First-principles data

At the DFT (PBEsol) level, ScBa2TaO6 [P4/mmm] (P4/mmm ordering, 67% unlike pairs) shows a relative energy vs. Pmm2 ordering of -34.01 meV/atom. At the DFT (r2SCAN) level, Nb4CN3 [C2/m] (P-3m1 ordered phase) (remark: doubtful: it includes the strain energy of another functional's geometry) shows a relative energy vs. Pmm2 ordering of -4.824 meV/atom. At the rigid-ion Morse (force field) level, BST 50/50 [Fm-3m] (remark: doubtful) shows a relative energy vs. Pmm2 ordering of 5.664 meV/atom. At the MS2 level, GaAlPBi [Ima2] (remark: doubtful: it includes the strain energy of another functional's geometry) shows a relative energy vs. Pmm2 ordering of 11.51 meV/atom.